monoclinic silver titanium fluoride (AgTiF<sub>7</sub>) in P2/c, monoclinic, (010) facet | r2SCAN+rVV10 | semilocal ionisation energy 9.30 eV | semilocal electron affinity 8.14 eV
trigonal strontium bromide (SrBr<sub>2</sub>) in P-3m1, trigonal | r2SCAN+rVV10 | magnetic moment 0.0 μB/atom
triclinic W<sub>14</sub>Os<sub>3</sub>Ir<sub>15</sub> intermetallic in P1, triclinic, (001) facet | RPBE | adsorption energy of O by RPBE -1.04 eV | adsorption energy of N by RPBE -1.05 eV | adsorption energy of N less that of O by RPBE -0.01 eV
orthorhombic rubidium cobalt selenide (Rb<sub>3</sub>CoSe<sub>3</sub>) in Cmce, orthorhombic | r2SCAN+rVV10 | volume 33 Å³/atom
rhombohedral BCsO<sub>2</sub> in R-3c, rhombohedral | r²SCAN | magnetic moment 0.0 μB/atom
La2InGe2 in P4/mbm | r²SCAN | magnetic moment 0.0 μB/atom
InAlBr4 in Pnna | r²SCAN | hole self-trapping energy 0.82 eV | depth of the self-trapped hole's level 2.02 eV
cubic Ho<sub>5</sub>Tm<sub>3</sub>Ir<sub>2</sub>Ga<sub>2</sub> intermetallic in F-43m, cubic | r²SCAN | density 10.57 g/cm³ | energy above competing phases 49 meV/atom | states at Fermi level 0.49 per eV per atom
tetragonal CuLiS<sub>4</sub>SnZn in I-4, tetragonal, (001) facet | r2SCAN+rVV10 | surface energy 0.7 J/m2
wurtzite MgTe in P63mc, Li on Mg's site | r2SCAN, against HSE06's band edges | defect's acceptor level, above the valence-band top 0.77 eV | defect's deepest level, from the nearer band edge 0.77 eV
orthorhombic lead yttrium oxide (PbY<sub>2</sub>O<sub>5</sub>) in Pnma, orthorhombic, (010) facet | r²SCAN | surface energy 1.0 J/m2
In2Se3 in Cm | HSE | calculated band gap 1.2 eV [observed: In2Se3 (α): band gap = 1.35 eV]
tetragonal B<sub>4</sub>BaC<sub>4</sub>Gd in P4/mbm, tetragonal | r²SCAN | formation energy -0.4 eV/atom
YCdScTe4 in Imma, (101) surface | r2SCAN+rVV10 | surface energy 0.6 J/m2
monoclinic AsHf<sub>4</sub>Ir<sub>2</sub>Pd<sub>2</sub>SbSn<sub>2</sub> in C2, monoclinic, (101) facet | r²SCAN | surface energy 1.8 J/m2
orthorhombic cobalt nickel antimonide (CoNi<sub>3</sub>Sb<sub>4</sub>) in Pmma, orthorhombic | r²SCAN | volume 17 Å³/atom